1. N_O near the a-HfO$_2$/a-InGaZn$_4$O$_7$ interface, a-InGaZn$_4$O$_7$ side, 1.9 Å from interface 2, local coordination 1 Ga + 1 In + 2 Zn: TASK (remark: one site in one model; a metastable level in HSE06; the glass itself may hold the carrier; includes a wider rearrangement of the stack; not converged with the cell's size; the same calculation in HSE06 missed its lab check) transition level above valence band of amorphous InGaZn4O7 (+3/+2) 1.83 eV, transition level above valence band of amorphous InGaZn4O7 (+2/+1) 0.59 eV, transition level above valence band of amorphous InGaZn4O7 (0/-1) 0.71 eV
2. wurtzite AlN [P63mc], Ca on Al's site next to Hf on Al's site, charge +1, spin 1/2, about C1 symmetry, nucleus: N with 3 Al at 1.90 to 1.94 Å and 1 Ca at 2.19 Å, with the most spin: DFT-HSE06 isotropic ¹⁴N hyperfine coupling a 24.6 MHz, axial ¹⁴N hyperfine coupling b (A∥ = a + 2b) 35.8 MHz, quadrupole coupling eQVzz/h of ¹⁴N 4.99 MHz, field-gradient asymmetry η 0.03, net spin on the atom (in its Voronoi cell) 0.749 electrons, net s spin on the atom (in its PAW sphere) 0.018 electrons
3. InP [F-43m], P vacancy at the In core of the Lomer edge dislocation, Burgers vector 1/2⟨110⟩, line along ⟨110⟩, glide plane (001), core structure: 5/7 ring, one defect per 16.7 Å of line: DFT-r2SCAN (remark: the crystal between the cell's cores is strongly sheared) distance of its best site from the core's centre (charge +1) 3.9 Å, excess Voronoi volume of its best site in the clean core (charge +1) -5.5 %
4. CH$_3$NCH* → CH$_2$NCH* + H* on Al/Cu-terminated η2-CuAl(001) (axes b < c < a): optB88-vdW//rev-vdW-DF2 (remark: not checked against measurements) reaction energy (each species adsorbed separately) 0.30 eV
5. rutile SnO2 [P42/mnm], N on O's site next to N on O's site, charge 0, spin 1, about C2h symmetry, nucleus: O with 3 Sn at 2.04 to 2.08 Å, 2.66 Å from the atom with the most spin, mean of 2 alike: DFT-HSE06 principal ¹⁷O hyperfine value (smallest in size) 1.68 MHz, principal ¹⁷O hyperfine value (middle in size) 3.21 MHz, principal ¹⁷O hyperfine value (largest in size) 3.69 MHz, core-polarization part of the isotropic ¹⁷O hyperfine coupling 0.07 MHz
6. reactant complex of the gas-phase reaction Mo((CH3)3CN)2(N(CH3)2)2 + SiH3OH → Mo((CH3)3CNH)((CH3)3CN)(N(CH3)2)2(OSiH3), singlet; second reactant: a molecular model of a lone silanol, in its smallest model; surface modeled: silica: PW6B95-D3(BJ)//ωB97X-D3(BJ) (remark: not checked against measurements) enthalpy at 298 K relative to the separated reactants -33.3 kJ/mol
7. (101)-oriented alpha-cristobalite SiO$_2$ with a silanol number of 4.9 OH/nm2 (all single silanols), reaction Ge-O-H* + ZnEt2 → Ge-O-ZnEt* + C2H6 (next cycle's ligand exchange; following O-H* + GeCl4 → O-GeCl3* + HCl and then O-GeCl3* + H2O → O-GeCl2(OH)* + HCl and then O-GeCl2(OH)* + H2O → O-GeCl(OH)2* + HCl and then O-GeCl(OH)2* + H2O → O-Ge(OH)3* + HCl; the grafted Ge is bonded to one O of the surface), 1.63 nm² supercell: r2SCAN+rVV10 (remark: this method missed its lab check on barriers; other bonds change too) reverse barrier (from the adsorbed products) 1.86 eV
8. single H atom on free-standing 1H-WS$_2$ (monolayer), two S vacancies, one per face, at the shortest possible distance: RPBE-D3(0) on r2SCAN+rVV10 geometries (remark: r2SCAN+rVV10 missed the one such barrier measured; only between two bound sites, not for getting free; leaving the opening costs more; partly strain, at r2SCAN+rVV10's lattice constant) barrier to pass through the sheet from where it lands 0.59 eV
9. amorphous ternary oxide containing indium and zinc in a mole ratio of 2 to 1, O atom (bonded to 4 In; 3.86 Å from the defect) at interstitial H (charge -1; as a hydroxyl; nearest metals Zn at 2.4 Å, In at 2.6 Å, In at 2.7 Å, Zn at 2.8 Å and In at 2.9 Å): DFT-r2SCAN (remark: such values missed their lab check; a learned potential made the glass; it may ionize in a larger cell; metals trap two of the electrons, and in HSE06 such forms are almost never as stable as charge +1; includes a lasting rearrangement of the glass) quadrupole coupling C_Q of ¹⁷O -2.94 MHz, field-gradient asymmetry η 0.18
10. amorphous ternary oxide containing indium and zinc in a mole ratio of 1 to 2, O atom (bonded to 1 In and 3 Zn; 3.86 Å from the defect) at interstitial H (charge -1; as H on metal; nearest metals In at 1.8 Å, Zn at 1.9 Å, Zn at 2.1 Å, In at 2.9 Å and In at 2.9 Å): LAK on r2SCAN geometries (remark: such values missed their lab check; a learned potential made the glass; usually not the lowest form at this charge) quadrupole coupling C_Q of ¹⁷O -2.92 MHz
11. bare Ir(111), ordered monolayer of the carboxylic acid C12H25NO2 (R-COOH → RCOO* + ½ H2, R = 11-aminoundecyl), 3.93 molecules per nm², 1 per cell: rev-vdW-DF2 (remark: this kind of calculation missed its lab check) monolayer thickness (from the uncoated surface's top atom to the molecules', not counting H) 13.3 Å
12. amorphous Si$_2$N$_2$O with 1.7 NH$_2$, 3.4 OH and 3.4 NH per 100 Å², recoil ejection of O from the surface, oxygen at a depth of 2.79 Å from the slab's highest atom, attached through 2 O–Si bonds, recoiling perpendicularly outward, 0 K, 1.18 nm² cell: HSE06 on r2SCAN geometries (remark: not checked against measurements; a learned potential made the glass) frozen-atom removal energy (to take neutral O far away with every atom frozen) 9.32 eV
13. anatase TiO2 with 1 Zn for Ti and 2 F for O in 16 formula units, lowest arrangement found, stress-free: HSE06 on r2SCAN+rVV10 geometries (remark: the same calculation in r2SCAN+rVV10 missed its lab check; these methods wrongly put other TiO2 phases below rutile) energy relative to the rutile phase -62.0 meV per formula unit
14. atomic I adsorbed on Si-terminated C54-TiSi2(111) precovered with 3.7 N(CH3)2 per nm², surface cell area 1.36 nm²: RPBE//rev-vdW-DF2 (remark: the same calculation in rev-vdW-DF2 missed its lab check on clean surfaces) adsorption energy (negative if bound) -1.42 eV, change in adsorption energy from the clean surface (positive if weaker) 0.55 eV
15. wurtzite-type AlN(0001) capacitor with Ti-terminated TiN(111) electrodes at zero bias, 8 cation planes thick, rock-salt TiN strained to fit the film, abrupt single-domain model, with 1/3 N added for each outermost cation at its top interface, polarized toward the top interface, planes counted from the interface that the polarization points away from: r2SCAN+rVV10 (remark: not checked against measurements) out-of-plane polar cation-anion offset in cation plane 7 0.60 Å, out-of-plane polar cation-anion offset in cation plane 8 0.62 Å
16. amorphous InGaZnO_x (In/Ga/Zn molar ratio 3/2/1), O atom (bonded to 2 In, 1 Ga and 1 Zn at 1.93 to 2.21 Å), defect-free, melt-quenched sample 5: HSE06 on r2SCAN geometries (remark: such values missed their lab check; a learned potential made the glass) quadrupole coupling C_Q of ¹⁷O 2.88 MHz
17. amorphous InGaZnO_x (In/Ga/Zn molar ratio 4/1/1), O atom (bonded to 2 In and 1 Ga at 1.83 to 2.19 Å), defect-free, melt-quenched sample 7: HSE06 on r2SCAN geometries (remark: such values missed their lab check; a learned potential made the glass) quadrupole coupling C_Q of ¹⁷O 4.02 MHz
18. rutile GeO2 [P42/mnm], Ga on Ge's site next to Si on Ge's site, charge 0, spin 1/2, about Cs symmetry, nucleus: Ge with 6 O at 1.88 to 1.93 Å, 4.29 Å from the atom with the most spin: DFT-HSE06 (remark: the isotropic part lacks core polarization) principal ⁷³Ge hyperfine value (smallest in size) 0.97 MHz, principal ⁷³Ge hyperfine value (middle in size) 0.98 MHz, principal ⁷³Ge hyperfine value (largest in size) 1.01 MHz
19. 4H-silicon carbide [P6$_3$mc], (V$_{\mathrm{Si}}$ + Ti$_{\mathrm{Si}}$) complex, ground-state configuration in each charge state: DFT-r2SCAN (remark: not checked against measurements) lowest principal value of the elastic dipole (positive if it expands the crystal) (charge -3, Fermi level at the valence band top) 8.6 eV, middle principal value of the elastic dipole (positive if it expands the crystal) (charge -3, Fermi level at the valence band top) 12.5 eV, highest principal value of the elastic dipole (positive if it expands the crystal) (charge -3, Fermi level at the valence band top) 14.5 eV
20. cubic aluminum antimonide, H$_{\mathrm{i}}$, defects of charge +1, ignoring scattering from mobile carriers: r2SCAN + T-matrix and Boltzmann transport (remark: this method missed its lab check on dopants that give free carriers; the defect's scattering is probably a little low; rough, as an atom is too loosely held to be harmonic) threshold defect concentration (lowering the lattice thermal conductivity at 300 K by 10%) 1.3e+19 cm⁻³, threshold defect concentration (lowering the lattice thermal conductivity at 300 K by 50%) 1.9e+20 cm⁻³
21. Pd2Si [P-62m], dissolved Sb, rich limits set by the pure elements or spontaneous vacancies, ignoring other compounds: optB86b-vdW on r2SCAN geometries (remark: not checked against measurements; a lower, disordered structure isn't counted; this route is in doubt) equilibrium activation energy of diffusion as an interstitial, from its most stable site (Pd-rich) 5.59 eV, equilibrium activation energy of diffusion as an interstitial, from its most stable site (Si-rich) 3.57 eV
22. Si(CH$_3$)$_3$(OC(CH$_3$)(CHC(CH$_3$)(O)))* → Si(CH$_3$)$_2$(OC(CH$_3$)(CHC(CH$_3$)(O)))* + CH$_3$* on the Ni(111) surface: r2SCAN+rVV10//rev-vdW-DF2 (remark: the same calculation in rev-vdW-DF2 missed its lab check) activation barrier from the adsorbed reactant 1.12 eV, energy of the transition state relative to the gas-phase reactant -1.37 eV
23. Be-substituted rocksalt MgO (4 Be_Mg per 16-f.u. cell), single special quasirandom structure, (111) film coherently strained to VN, SG P1, pseudocubic a ≤ b ≤ c: r2SCAN+rVV10 (remark: not checked against measurements; for one orientation of the dopants; the film keeps a shear from its dopants' order; includes local shifts around the defects) ionic polarization from formal charges 37.8 μC/cm²
24. beta-gallium oxide [C2/m], (Ti$_{\mathrm{Ga}}$ + Li$_{\mathrm{Ga}}$) complex, charge +2, spin 3/2, on the Ga site with 4 O at a mean 1.84 Å and the Ga site with 6 O at a mean 2.00 Å, about Cs symmetry, nucleus: Ti with 6 O at 1.88 to 2.13 Å, part of the defect, 3.65 Å from the atom with the most spin: DD-PBE0 on HSE06 geometries (remark: transition-metal guests' couplings missed their lab check; the ground state is unsure) isotropic ⁴⁷Ti hyperfine coupling a 0.04 MHz, axial ⁴⁷Ti hyperfine coupling b (A∥ = a + 2b) -0.04 MHz
25. monoclinic HfO$_2$($\bar{1}$11) hydroxylated to 2.3 terminal OH/nm² and 2.3 bridging OH/nm², reaction O-H* + GeBr4 → O-GeBr3* + HBr (first ligand exchange), 1.31 nm² supercell: rev-vdW-DF2//r2SCAN+rVV10 (remark: not checked against measurements) reaction energy (from the separated reactants to the separated products, at the best site found) -0.41 eV
26. polar orthorhombic (Pca21) HfO2 with La on 6.25% of the cation sites and compensating vacancies on 1.56% of the O sites, (001) film at -2% biaxial strain, one quasi-random Hf30La2O63 cell, uniform polarization reversal with oxygen crossing the cation planes, through Pbcm: HSE06 on r2SCAN+rVV10 geometries calculated band gap (at the transition state) 5.00 eV
27. reaction Mo(N(CH3)2)4(g) + 4 NH3(g) → Mo(s) + 8 HCN(g) + 14 H2(g): optB88-vdW//rev-vdW-DF2 (remark: this method missed its lab check, putting depositions too far uphill) electronic reaction energy 15.94 eV, reaction free energy with each gas at 1 bar (200 °C) 1.71 eV, reaction free energy with each gas at 1 bar (300 °C) -0.56 eV, reaction free energy with each gas at 1 bar (400 °C) -2.87 eV
28. gas-phase dissociation Co(NH2)(cod)⁻ → Co(cod)⁻ + NH2, cod: 1,5-cyclooctadiene: ωB97M-V//ωB97X-D3(BJ) (remark: not checked against measurements; spin-contaminated; a ground state's spin is unsure) dissociation energy at 0 K 3.74 eV
29. WSi2 [I4/mmm], W-Si divacancy: DFT-r2SCAN (remark: not checked against measurements; a lower path may exist; uses lower magnetic states in which it wasn't relaxed) migration volume (in the basal plane) 0.3 Å³, Vineyard attempt frequency (in the basal plane) 960 THz, magnitude of the saddle's imaginary frequency (in the basal plane) 3.8 THz
30. SiHI$_2$ adsorbate on RhSi(011) in the MnP structure type (axis setting b < a < c), Si-terminated and precovered with 12.6 Si atoms per nm², surface cell area 1.58 nm²: RPBE//rev-vdW-DF2 (remark: the same calculation in rev-vdW-DF2 missed its lab check on clean surfaces; the search may have missed a lower arrangement of the layer) formation energy (against HI(g), SiH4(g) and H2(g)) -1.45 eV
31. (0001)-oriented wurtzite Al$_{0.67}$Sc$_{0.33}$N between shorted (110)-oriented molybdenum electrodes, 8 cation planes thick, ordered alloy with zigzag chains of the rarer cation, bcc Mo strained to fit the film, single domain, with Ti in place of the metal of the electrode's first plane at its top interface: spin-polarized r2SCAN+rVV10 on geometries relaxed without spin (remark: not checked against measurements; an interface reacted; an energy is sensitive to the k-mesh) energy difference between the polarities (polarized up minus down) 0.99 J/m²
32. amorphous InGaZnO_x (In/Ga/Zn molar ratio 5/1/3), Ga atom (bonded to 4 O; 3.20 Å from the defect) at interstitial H (charge +1; as a hydroxyl; nearest metals Ga at 2.3 Å, In at 2.5 Å, Ga at 2.8 Å, In at 2.9 Å and Zn at 3.0 Å): DFT-r2SCAN (remark: not checked against measurements; a learned potential made the glass; includes a lasting rearrangement of the glass; without the cell's charged background, about 0.2 eV higher per unit of positive charge; with the core hole its sign may differ) initial-state Ga 1s binding-energy shift (relative to its element's mean in the defect-free film) 0.12 eV, initial-state Ga 1s binding-energy shift (relative to the same atom without the defect) 0.12 eV